Ge3Si3N8 [R-3m] by rev-vdW-DF2 → calculated minimum direct energy gap 2.703 eV